Simulation summary

formula & case & theory & remark & thermodynamic charge-state transition energy (+2/+1) measured from the valence band top of amorphous ZrO2 [eV] \\
\hline
an O vacancy near the interface of amorphous ZrO2 on amorphous Al2O3 & 1.9 Å into the amorphous Al2O3 from interface 1, at a site bonded to 3 Al & TASK & one site in one model; one charge is only metastable; includes a wider rearrangement of the stack; not converged with the cell's size; a lower structure may be missing; the same calculation in HSE06 missed its lab check & 4.74 \\